formula; symmetry; case; method; remark; result
P substituting for Al at the coincidence interface of Al-terminated θ-CuAl2(001) with TiN(001); -; one solute atom per 0.72 nm², with TiN strained 0.3% and 0.3% to fit a 1:4 surface-cell match at 0° rotation; RPBE; "not checked against measurements; an idealized interface, with no sites tried inside the TiN; the solute relaxes over 1 Å off that site"; E_seg at the most stable segregation site, relative to a substitutional site in bulk CuAl2 (negative if bound) -0.25 eV
gas-phase reaction TaCl4(NHtBu) → TaCl4(NH2) + Me2C=CH2; -; -; PBE0-D3(BJ); not checked against measurements; "298 K reaction enthalpy 69.0 kJ/mol; entropy of reaction, ΔS_rxn (T = 298 K, P = 1 bar) 173 J/(mol K)"
water-induced Ge–H bond scission in the GeH(GeH3)2–H cluster model of Ge in aqueous media; -; direct reaction in pure water with 2 more waters included explicitly, no intermediate adduct; r²SCAN-D4/SMD//B3LYP-D4; "this method missed its lab check; ωB97M-V's barriers for Ge and SiGe are far above those from measured etch rates"; "overall free-energy barrier ΔG‡ (25 °C, largest climb from the reactants or any earlier minimum) 203.9 kJ/mol; log10 k (Eyring, per bond, k in s⁻¹, 25 °C, pure water) -22.9"
wurtzite-structure GaN with 16.7% of its cation sites occupied by La; -; (0001) thin film under +3% biaxial strain, one quasirandom Ga40La8N48 supercell; HSE06 on r²SCAN+rVV10 geometries; this method missed its lab check; calculated band gap Eg (counting any defect levels) 2.40 eV
3C-SiC:N (F-43m, [N] = 1.5×10²¹ cm⁻³, 3.12% of Si sites); -; neutral dopants in a periodic supercell, lattice constants fixed at the undoped r2SCAN values, 3m site symmetry, without SOC; TASK on r²SCAN geometries; "not checked against measurements; the valence band edge is ill-defined"; "energy shift on doping of the lowest component of the split valence band maximum in the minority-spin channel -0.662 eV; spectral weight of the lowest sublevel of the split VB edge for minority spin 11 %; minority-spin VB edge shift (doped − undoped), second-lowest split level 0.004 eV; spectral weight of the second-lowest-energy component of the split valence band maximum in the minority-spin channel 64 %; shift on doping of the third-lowest level into which the valence band edge splits (minority spin) 0.624 eV; spectral weight of the third-lowest level into which the valence band edge splits (minority spin) 21 %"
amorphous InGaZnO_x (In/Ga/Zn molar ratio 5/1/6); -; O atom (bonded to 2 In and 3 Zn at 2.04 to 2.43 Å), quenched, defect-free, sample ID 4; LAK on r²SCAN geometries; "such values missed their lab check; a learned potential made the glass"; electric quadrupole coupling constant C_Q of the O-17 nucleus 1.41 MHz
Si dangling bond with three Si back-bonds in the near-interface region of Si(001) covered by Si2N2O; -; 1.0 Å into the Si from interface 2, total charge 0, reaction: Si-H → bare Si + H on a nearby anion; r2SCAN; "one path at one site in one model; only H's modes are counted; the same calculation in HSE06 missed its lab check"; "zero-point vibrational energy (ZPVE) correction to the forward barrier height, with H 0.047 eV; ΔE_ZPE‡ (forward, D) 0.033 eV; ZPE(transition state) − ZPE(final state) for hydrogen -0.063 eV; change in reverse barrier height due to zero-point energy, D case -0.045 eV; zero-point vibrational energy (ZPVE) correction to the energy of reaction, with H 0.110 eV; ΔZPE of reaction for D 0.078 eV"
breaking of the Si–O bond in the SiO2 model compound SiF3-OSi(OH)3 by HF combined with H3PO4 under aqueous conditions; -; microsolvated by 3 additional H2O, c(preassociated etchant) = 1 mol/L, associative path; ωB97M-V/SMD//B3LYP-D4; this method missed its lab check; "Eel(INT3, adduct) − Eel(separated reactants) -73.1 kJ/mol; electronic energy of the fourth saddle point (hydrogen transfer) measured from the separated-reactant limit -56.8 kJ/mol; relative electronic energy of intermediate 4 (adduct, separated reactants = 0) -61.4 kJ/mol; electronic energy of the fifth transition state (Si–O bond breaking) relative to the isolated reactants -57.6 kJ/mol; ΔE_elec of the product complex vs. separated reactants -66.0 kJ/mol"
bare W(110) slab; -; "reaction MoCl5 → MoCl5* (between the inhibitors) at a full inhibitor layer of butylamine (bound by BuNH2 → C4H10N* + ½ H2; 6.1 per nm²), less one molecule per cell,, 1.48 nm² slab cell, gas phase at 10 Pa"; transition-state theory on optB88-vdW//r²SCAN+rVV10; "not checked against measurements; from a constrained structure, not a true saddle; the adsorbed precursor is ionized, so this holds only at about one per cell; the top may be a constrained point on the way into the layer; with estimated vibrations"; "log10 of the net rate per site in s⁻¹ at 250 °C, for this reaction in the absence of competing ones 3.4; log10 of the net rate per site in s⁻¹ at 400 °C, for this reaction in the absence of competing ones 3.2; log10 of the net rate per site in s⁻¹ at 550 °C, for this reaction in the absence of competing ones 0.2"
gas-phase I-loss channel [ReI2]⁺ → [ReI]⁺ + I; -; -; ωB97M-V//ωB97X-D3(BJ); not checked against measurements; dissociation energy (T = 0 K) 2.35 eV
4H-SiC; P6_3mc; boron interstitial, ground-state structure at each charge state q; DD-r²SCAN; not checked against measurements; "relaxation volume (charge state +3, electron reservoir at the VBM) 1.5 Å³; Ω_rel for q = +3 with EF at the conduction-band minimum 3.0 Å³; slope of defect formation energy vs. (001) biaxial tensile strain, charge state +3, Fermi level at VBM -150 meV/%; first derivative of the defect formation energy with respect to tensile strain, [100] uniaxial stress, q = +3, Fermi level pinned at the top of the valence band -60 meV/%"
Ti-substituted Pca2₁ Hf0.5Zr0.5O2, 6.25% of cation sites; -; uniform cation-plane-crossing switching path through Pbcm (oxygen crosses), (111) film, ε_biax = +2%, one quasirandom Hf15Zr15Ti2O64 cell; r2SCAN; not checked against measurements; "ΔEsw (switching barrier) 174.5 meV per formula unit; reaction energy of polarization switching, E_final − E_initial, without dopant rearrangement 4.9 meV per formula unit; spontaneous polarization Ps (half the switched charge along c) 76.7 μC cm⁻²"
amorphous In-Zn-O with In:Zn = 2:1; -; "In atom (bonded to 6 O; 3.68 Å from the defect) at an O vacancy (charge +2; the missing O was bonded to 3 In; nearest metals In at 2.2 Å, In at 2.4 Å, In at 2.6 Å, In at 3.2 Å and Zn at 3.3 Å)"; LAK on r²SCAN geometries; "such values missed their lab check, which had only other elements; a learned potential made the glass"; C_Q(¹¹⁵In) -177 MHz
Al6Re intermetallic; Cmcm; monocrystalline with (111) top facet, current flow in the plane of that facet and normal to [1-10], zero surface specularity; r²SCAN + a Boltzmann size-effect model; "not checked against measurements; its bulk resistivity comes from a calculation that missed its lab check"; "ρ_film (5 nm, 295 K) 73.5 micro-ohm cm; ρ_film (10 nm, 295 K) 59.4 micro-ohm cm; ρ_film (20 nm, 295 K) 52.1 micro-ohm cm"
SiO2 in the amorphous state; -; one NO molecule, min.-energy site, 1 cell, d(center–nearest atom) = 2.97 Å in pristine glass, min. contact d(N···O) = 2.87 Å; r²SCAN+rVV10; "not checked against measurements; a learned potential made the glass; the search can miss sites where the gas takes an electron or reacts"; "insertion energy (from the gas phase, negative when bound) -0.31 eV; ZPE correction to the solution energy 0.03 eV"
C; Fd-3m; in biaxial tension in (110), equal strains in the plane, free along its normal; r2SCAN; -; lowest vibrational frequency of a small supercell biaxially strained by 14% (rigid translations removed, imaginary shown as negative) 12.38 THz
the reaction 3/2 RhSi(s) + SiH2I2(g) → 1/2 Rh3Si4(s) + 1/2 SiI4(g) + H2(g); -; -; r²SCAN+rVV10//rev-vdW-DF2; not checked against measurements; "electronic contribution to the reaction energy -0.10 eV; reaction Gibbs energy at 200 °C with all gaseous species at partial pressures of 1 bar -0.28 eV; reaction Gibbs energy at 300 °C with all gaseous species at partial pressures of 1 bar -0.31 eV; reaction Gibbs energy at 400 °C with all gaseous species at partial pressures of 1 bar -0.34 eV"
antipolar Pbca phase of ZrO2 with Al substituted on 6.25% of the cation sites and 1.56% of the O sites vacant for charge compensation; -; epitaxially strained to the (001) plane of the polar phase at -3% biaxial strain, in its own lowest-energy orientation, single Zr30Al2O63 SQS; r2SCAN; not checked against measurements; "shortest pseudocubic lattice parameter 4.903 Å; second-longest pseudocubic lattice parameter 5.118 Å; max(apc, bpc, cpc) 5.285 Å"
3C-SiC:N (F-43m, [N] = 3.0×10²¹ cm⁻³, 6.25% of Si sites); -; neutral dopants in a periodic supercell, lattice constants fixed at the undoped r2SCAN values, 3m site symmetry, without SOC; r2SCAN; "not checked against measurements; the valence band edge is ill-defined"; "energy shift on doping of the lowest component of the split valence band maximum in the minority-spin channel -0.959 eV; spectral weight of the lowest sublevel of the split VB edge for minority spin 8 %; minority-spin VB edge shift (doped − undoped), second-lowest split level -0.022 eV; spectral weight of the second-lowest-energy component of the split valence band maximum in the minority-spin channel 61 %; shift on doping of the third-lowest level into which the valence band edge splits (minority spin) 0.753 eV; spectral weight of the third-lowest level into which the valence band edge splits (minority spin) 22 %"
amorphous TiO2 with 4.1×10¹⁴ OH/cm²; -; "reaction O-H* + Ru(tmm)(CO)3 → O-Ru(CO)3(tmm·H)* (Ru(tmm)(CO)3 = tricarbonyl(trimethylenemethane)ruthenium) at a full inhibitor layer of 3-hexyne (bound by hexyne + H* → C6H11*; 2.7 per nm²), less one molecule per cell,, 1.46 nm² supercell"; optB88-vdW//r²SCAN+rVV10; "not checked against measurements; one patch of a glass that a learned potential made"; "ETS − E(separated reactants) 0.28 eV; activation energy from the adsorbed state 1.18 eV; shift of the transition-state energy by the inhibitor, inhibited less uninhibited surface, each at its best site 0.18 eV; final-state energy with products adsorbed, relative to reactants at infinite separation -0.96 eV"
Mo/Si-terminated tetragonal MoSi2(110) surface with an adsorbed C6H6 layer; -; surface cell area 1.61 nm²; rev-vdW-DF2; -; "work function Φ at 2.5 nm⁻² 3.63 eV; adsorbate Bader charge, averaged over the adlayer, at 2.5 adsorbates/nm² -0.08 e; work function Φ at 3.1 nm⁻² 3.42 eV; adsorbate Bader charge, averaged over the adlayer, at 3.1 adsorbates/nm² -0.06 e; work function Φ at 3.7 nm⁻² 3.29 eV; adsorbate Bader charge, averaged over the adlayer, at 3.7 adsorbates/nm² -0.06 e"
2H-WSe2; P6_3/mmc; lithium interstitial; DD-RSH-CAM; "a lower state may be missing; this method missed its lab check"; "upper limit of the stable charge-state range 1 e; lowest thermodynamically stable charge state 0.00 e"
β-Si3N4(0001) with 6.0 NH2 and 6.0 NH per nm²; -; "C atom (in CH3; bonded to 3 H, and to N of the surface) of reacted CH2 (turned into CH3 (with H from the slab, on N)), coverage 0.67 per nm²"; r²SCAN ΔSCF on r²SCAN+rVV10 geometries; "not checked against measurements; other products may be lower"; "C 1s chemical shift referenced to the carbon atom bonded to 4 H in the free CH4 molecule -0.98 eV; initial-state C 1s chemical shift referenced to C bonded to 4 H atoms in the free CH4 molecule 0.68 eV; C 1s core-level shift minus its initial-state part, relative to C bonded to 4 H in gas-phase CH4 -1.66 eV"
α-ThSi2-type LaGe2; -; DFT-r2SCAN optimised crystal structure; PBEsol + Boltzmann transport with a constant mean free path; the same calculation in r2SCAN missed its lab check; "1/(e·abs(mean RH)) at 295 K 0.921 ×10²² cm⁻³; Hall-effect mobility at 295 K per nm of carrier mean free path 3.58 cm²/(V s)"
O-site vacancy in 5:1 In:Zn amorphous oxide (cation atomic ratio); -; independent structural model 2 with 174 atoms; HSE06; "a learned potential made the glass; not checked against measurements"; percolation barrier for migration, referenced to the deepest site, charge +2 0.92 eV
free-standing (-111) slab of monoclinic (P21/c) HfO2 with 2 cation layers; -; before adsorption; HSE06 on r²SCAN+rVV10 geometries; "this method missed its lab check; the k-mesh can miss a band edge"; ionization energy from the bulk VBM averaged over both surfaces 7.79 eV
bare Ru(0001); -; one impact of a neutral 25 eV H atom, incident along the normal, aimed at a point 0.1 Å from the highest Ru atom, on a line that passes 0.10 Å from Ru at the top and 1.48 Å from Ru 2.0 Å below the top, slab at 0 K; r²SCAN molecular dynamics; "not checked against measurements; the pseudopotentials make the closest collision's repulsion too high; the error in the total energy is over a tenth of the energy lost; one trajectory, not a mean; leaves out the loss to the electrons, which may be larger"; "E_kin(reflected H) 24.13 eV; H energy retention on reflection 96.5 %"
amorphous InGaZnO_x (In/Ga/Zn molar ratio 10/1/1); -; "In atom (with a share of the trapped electrons; neighbours O at 2.08, 2.11, 2.21 and 2.42 Å; nearest metal In at 2.91 Å; 3.49 Å from the defect) at interstitial H (charge -1; as a hydroxyl; nearest metals Ga at 2.4 Å, In at 2.4 Å, Zn at 2.6 Å, In at 2.8 Å and In at 3.1 Å)"; r2SCAN; "not checked against measurements; a learned potential made the glass; metals trap two of the electrons, and in HSE06 such forms are almost never as stable as charge +1; includes a lasting rearrangement of the glass; without the cell's charged background, about 0.2 eV higher per unit of positive charge; with the core hole its sign may differ"; "ΔEB(In 1s, initial state) with respect to the pristine-film In average 0.40 eV; ΔEB(In 1s, initial state) with respect to the same site in the defect-free cell 0.15 eV"
interstitial molecular O2 in amorphous gallium zinc oxide (Ga:Zn = 2:1); -; void-adjacent site, q = 0 geometry: triplet O2, d(O–Zn) = 2.34 Å, no metal bond on the second O, EF = E_CBM, referenced to gas-phase O2; HISS; "a learned potential made the glass; not checked against measurements, and a related check on crystals missed; without dispersion; one site in one model; includes a lasting rearrangement of the glass"; formation energy of the defect in the 0 charge state 1.09 eV
W(110)/amorphous Al2O3/W(110) stack; -; model's 9 Al atoms bonded to six O in the amorphous Al2O3 in a stack; PBEsol on r²SCAN geometries; "atoms' shifts narrowly missed their lab check; one small model of the interface; the stack has a lower, rebuilt form; the shift's zero is unsure by a few tenths of an eV; the frozen core made Al's shifts 12% off in test molecules"; "average initial-state Al 2p binding energy minus the mean value in the amorphous Al2O3 layer 3–5.5 Å from the metal 0.00 eV; minimum initial-state Al 2p binding energy minus the mean value in the amorphous Al2O3 layer 3–5.5 Å from the metal -0.58 eV; maximum initial-state Al 2p core-level shift relative to the mean line in amorphous Al2O3 3 to 5.5 Å from the metal 0.66 eV"
hydroxylated α-Al2O3(0001) surface with 5.1 terminal and 5.1 bridging OH groups per nm²; -; "band of the bend of OH bonded to Al (mixed with the antisymmetric Al-O stretch of OH bonded to three Al; bend of OH bonded to three Al; 7 modes per cell), cell area 1.4 nm²"; PBEsol; such values missed their lab check in r2SCAN+rVV10; harmonic freq. (intensity-weighted avg.) 671 cm⁻¹
Sc3Cu4Ge4 (scandium copper germanide); Immm; r²SCAN geometry, a < b < c setting; HSE06; -; Sharvin conductance per unit area through the (111) plane 0.289 ×10¹⁵ S/m²